Calculated properties

[DFT (PBEsol)] (101) surface of α-cristobalite SiO₂ with 4.9 Q³ silanols/nm², band of the rock of CH3 bonded to Si (mixed with the antisymmetric Si-C stretch of CH3 bonded to Si; the 2nd highest in wavenumber of 3 such; 2 modes per cell) at the reacting site before the step O-SiMe3* + MgCp2 → O-Mg(C5H5)* + Si(C5H5)Me3 (earlier: SiMe3(NMe2) binds at O-H and loses NMe2 as HNMe2), in-plane cell area of 1.6 nm² (remark: such values missed their lab check in r2SCAN+rVV10): harmonic vibrational frequency (intensity-weighted average) = 740 cm^-1